| Crystal | Case | Functional | Remark | Result |
|---|---|---|---|---|
| SiGe (F-43m) with Cd on 6.25% of the Ge sites (1.5×10²¹ cm⁻³) | ordered alloy, periodic array of neutral dopants, at the undoped r2SCAN lattice, no spin-orbit coupling | r2SCAN | not checked against measurements | CBM-referenced L-valley energy of the dopant-free host 0.421 eV |
| GaSb (F-43m) with Sn replacing 1.56% of the Ga atoms (2.7×10²⁰ cm⁻³) | periodically repeated neutral impurity, at the pure host's r2SCAN+rVV10 lattice constants, SOC not included | TASK on r2SCAN geometries | not checked against measurements | CBM-referenced L-valley energy of the dopant-free host 0.217 eV; doping-induced shift of the L valley relative to the conduction band edge 0.016 eV; height of the valley at 0.81 of the Γ-to-X distance above the bottom of the conduction band in the pure host 0.670 eV; Δ(E_valley − Ec), doped minus undoped, for the CB valley at 0.81 of Γ→X -0.013 eV |
| GaAs (F-43m) with B replacing 1.56% of the Ga atoms (3.4×10²⁰ cm⁻³) | neutral dopants in a periodic supercell, undoped r2SCAN lattice parameters, without SOC | r2SCAN | not checked against measurements | CBM-referenced L-valley energy of the dopant-free host 0.410 eV; doping-induced shift of the L valley relative to the conduction band edge 0.017 eV |
| GaP (space group F-43m) doped with Si to 1.5×10²¹ cm⁻³ (6.25% substitution of P) | neutral dopants in a periodic supercell, undoped r2SCAN lattice parameters, without SOC | HSE06 on r2SCAN geometries | not checked against measurements | CBM-referenced L-valley energy of the dopant-free host 0.238 eV; doping-induced shift of the L valley relative to the conduction band edge 0.033 eV; Γ-valley offset from the conduction band edge in the undoped material 0.505 eV; dopant-induced change in the offset of the zone-center conduction valley from the band edge 0.136 eV |
| GaSb (F-43m) with Se replacing 1.56% of the Sb atoms (2.7×10²⁰ cm⁻³) | periodically repeated neutral impurity, at the pure host's r2SCAN+rVV10 lattice constants, SOC not included | LAK on r2SCAN geometries | not checked against measurements | CBM-referenced L-valley energy of the dopant-free host 0.129 eV; height of the valley at 0.81 of the Γ-to-X distance above the bottom of the conduction band in the pure host 0.464 eV |
| SiGe (F-43m) with V on 1.56% of the Ge sites (3.7×10²⁰ cm⁻³) | ordered alloy, periodic array of neutral dopants, at the undoped r2SCAN lattice, no spin-orbit coupling | LAK on r2SCAN geometries | not checked against measurements | CBM-referenced L-valley energy of the dopant-free host 0.451 eV; doping-induced shift of the L valley relative to the conduction band edge -0.012 eV |
| GaAs (F-43m) with Al on 1.56% of the Ga sites (3.4×10²⁰ cm⁻³) | periodic array of neutral dopants, at the undoped r2SCAN lattice, no spin-orbit coupling | LAK on r2SCAN geometries | not checked against measurements | CBM-referenced L-valley energy of the dopant-free host 0.271 eV; doping-induced shift of the L valley relative to the conduction band edge -0.007 eV |